I7SeTa3 (P63mc), P = 4 GPa by PBE+D3(BJ) (remark: without LO-TO splitting) -> highest Γ-point phonon frequency 284 1/cm
C2HfNb (P4/mmm) by r2SCAN meta-GGA -> elastic constant C13 114.7 GPa, elastic constant C33 625.4 GPa, elastic constant C44 193.6 GPa, Poisson's ratio (Hill) 0.196, longitudinal sound speed in the polycrystalline material 7.355 km/s, aggregate shear-wave velocity VS 4.524 km/s